Compound; Symmetry; System; Theory; Remark; Result; experiment
Lu2S2Te; Immm, #71; -; DFT-HSE06; -; mean electron effective mass 0.33 electron masses; -
Sn3Pr; -; (111) thin film, approximately 8 Å thick, with Pb on the outermost Sn sites; DFT-PBEsol; -; "spin polarisation near the Fermi level 76.62 %; largest spin moment on one atom 2.174 μB"; -
CuMgBa; P4/nmm, #129; (100) facet, 6.5 Å thick; DFT-r2SCAN; -; "mean distance to the nearest neighbour 2.862 Å; distance between the film's outermost nuclei 4.265 Å; shortest distance between two atoms 2.599 Å"; -
GaZn2Au2Sc; P-3m1, #164; (11-20) facet, 4.5 Å thick; DFT-r2SCAN; -; "mean distance to the nearest neighbour 2.744 Å; distance between the film's outermost nuclei 2.521 Å; shortest distance between two atoms 2.705 Å"; -
AlZnNi4; C2/m, #12; (100) facet, 11.5 Å thick; DFT-HSE06; -; calculated band gap 0.00 eV; -
CuTeSe; P213, #198; P atom occupying a Se lattice site, 25% P doping; DFT-PBEsol; -; density of states within about 0.4 eV of the Fermi level 0.617 states/eV per atom; -
AuV2S4; Imm2, #44; -; DFT-PBEsol; -; volume 18.2 Å³ per atom; -
wurtz-stannite copper zinc silicon sulfide; -; Ga atom occupying a Cu lattice site, 12.5% Ga doping; DFT-HSE06; -; "calculated widest gap near the Fermi level 2.124 eV; calculated gap between filled and empty levels 2.124 eV"; undoped Cu2ZnSiS4 (orthorhombic, wurtzite-derived, Pmn21): band gap 3.25 eV
NiPtTa4; P4/mcc, #124; -; EAM (force field); -; bulk modulus 168 GPa; -
Au3Lu; Pmmn, #59; -; AM05; doubtful: it includes the strain energy of another functional's geometry; formation energy -0.68 eV per atom; -
cinnabar-type HgSe; P3221; Si substituting for Se, 1 in 12; rVV10; -; calculated gap between filled and empty levels 0.131 eV; -
YbAgIn2; Cmcm; -; PET-OMat-S (machine-learned potential); -; formation energy -0.30 eV per atom; -
orthorhombic silicon diarsenide; -; two-dimensional (2D) nanosheet, 3 ML; rVV10; -; ionization potential 5.02 eV; -
D03 triiron aluminide; -; Zr atom occupying an Al lattice site, sublattice concentration 1/8; DFT-r2SCAN; -; substitution energy 0.92 eV; -
TiIn2F6; C2/m, #12; -; DFT-PBEsol; -; bulk modulus 16 GPa; -
VCs2Br6; Fm-3m, #225; Sb atom occupying a vanadium lattice site, sublattice concentration 1/4; DFT-HSE06; doubtful; calculated widest gap near the Fermi level 0.742 eV; -
Al3V2; P4132, #213; (001) facet, 11.6 Å thick; DFT-HSE06; doubtful: it includes the strain energy of another functional's geometry; surface energy 1.77 J/m²; -
SnGa2CdO6; C2/c, #15; (001) facet, 5.5 Å thick; DFT (LDA); doubtful: it includes the strain energy of another functional's geometry; surface energy 0.87 J/m²; -
AgBO2; I-42d; (110) surface, 14.8 Å film; DFT-r2SCAN; -; "mean distance to the nearest neighbour 1.688 Å; distance between the film's outermost nuclei 14.09 Å; shortest distance between two atoms 1.341 Å"; -
Al4Ni4CoTi; Cm, #8; (010) facet, 6.1 Å thick; SevenNet-l3i5 (machine-learned potential); -; surface energy 1.60 J/m²; -
VGaO2; R-3m; (11-20) surface, 5.5 Å film; DFT-HSE06; -; calculated band gap 0.00 eV; -
SnAg8; I4/mmm, #139; Cu atom occupying an Ag lattice site (next to 10 Ag and 2 Sn), sublattice concentration 1/24; DFT-HSE06; -; density of states within about 0.4 eV of the Fermi level 0.236 states/eV per atom; -
Sn4Rh; Ccce, #68; (110) facet, 11.1 Å thick; DFT-HSE06; -; work function 4.25 eV; -
Zn2Mg2Sr; I4/mmm, #139; -; TM; -; density of states within about 0.2 eV of the Fermi level 0.611 states/eV per atom; -